Computed values

BaSr2Nb3O9 in P4/mmm, -1.5% biaxial strain in the (001) plane by PBEsol (remark: doubtful) -> density of states within about 0.4 eV of the Fermi level 0.229 states/eV per atom, energy relative to the unstrained cell 7.781 meV/atom
Ag2CuAl9 in P4/mmm, +2.4% biaxial strain in the (001) plane by PBEsol -> density of states within about 0.4 eV of the Fermi level 0.364 states/eV per atom, energy relative to the unstrained cell 8.239 meV/atom, mean in-plane stress, positive in tension 3.638 GPa
Ti2TaNbO8 in Pm, +1.6% biaxial strain in the (100) plane by PBE (remark: doubtful) -> density of states within about 0.4 eV of the Fermi level 0.494 states/eV per atom
PbSi5C5Sn in P3m1, on the lattice of GeSi5C5Sn by PBEsol -> density of states within about 0.4 eV of the Fermi level 0.190 states/eV per atom